First-principles data

| Compound | System | Functional | Result |
|---|---|---|---|
| Cl/Si(001)-(2×1) | reaction Si2H6(g) + Cl* → SiH3* + SiH3Cl(g) (exchange with a surface group; the two bonds swap partners) at a surface Ge atom next to Ge, 2.36 nm² surface cell | r2SCAN+rVV10 | ΔZPE‡ (transition state minus adsorbed state) -0.01 eV; ZPE correction to the apparent activation barrier, measured from the separated reactants 0.00 eV; ΔE_ZPE of adsorption, prior to reaction 0.02 eV; ΔE_ZPE of the overall reaction, from separated reactants to separated products 0.04 eV |
| otherwise hydrogen-covered silicon (110) surface | reaction AsH2C(CH3)3(g) → AsHC(CH3)3* + H* (dissociative adsorption) at two bonded surface atoms (bare Si and bare Si), 1.25 nm² surface cell | r2SCAN+rVV10 | ΔZPE‡ (transition state minus adsorbed state) -0.09 eV; ZPE correction to the apparent activation barrier, measured from the separated reactants -0.05 eV; ΔE_ZPE of adsorption, prior to reaction 0.04 eV; ZPE correction to the reaction energy, separated reactants → product 0.02 eV |
| α-cristobalite SiO2(101) with 4.9 single silanols per nm² | reaction O-SiHCl2* + NH3 → O-SiHCl(NH2)* + HCl (co-reactant's ligand exchange; following O-H* + SiHCl3 → O-SiHCl2* + HCl; the grafted Si is bonded to one O of the surface), 1.63 nm² cell | r2SCAN+rVV10 | ΔZPE‡ (transition state minus adsorbed state) 0.00 eV; ZPE correction to the apparent activation barrier, measured from the separated reactants 0.15 eV; ΔE_ZPE of adsorption, prior to reaction 0.15 eV; ΔE_ZPE of the overall reaction, from separated reactants to separated products -0.06 eV |